DFT results

formula & space group & case & method & calculated min. direct gap [eV] \\
\hline
InAlSb$_2$ & P$\bar{4}$m2 & -2.25% biaxial strain in (001), no Poisson relaxation & HSE & 1.685 \\